Compound	Space group	Functional	Result
C2H16N4O18P2U2	P-1	r2SCAN+rVV10	elastic modulus c44 11.0 GPa; elastic modulus c55 10.4 GPa; elastic modulus c66 8.1 GPa; elastic modulus c14 3.3 GPa; elastic modulus c15 -5.8 GPa; elastic modulus c16 1.3 GPa
LaNiZn	Pnma	r2SCAN meta-GGA	formation energy per atom -0.4 eV per atom
C₈H₁₄N₄O	P-1	r2SCAN with spin–orbit coupling	r2SCAN band gap with spin-orbit coupling 3.20 eV
LaPdZn₃	Cmcm	r2SCAN meta-GGA	CIELAB lightness 84; CIELAB a* 0.00; b* (CIELAB color) 6; chroma C* 6